At the HSE06 on r2SCAN geometries level, an In atom (bonded to 6 O; 2.80 Å from the defect) at interstitial H (charge -1; as a hydroxyl; nearest metals In at 2.5 Å, Zn at 2.5 Å, In at 2.8 Å, Ga at 2.9 Å and In at 3.0 Å) in low-density non-crystalline InGaZnO4 (mass density 4.75 g/cm³) (remark: such values missed their lab check, which had only other elements; a learned potential made the glass; metals trap two of the electrons, and in HSE06 such forms are almost never as stable as charge +1) shows a quadrupole coupling C_Q of ¹¹⁵In of -119 MHz.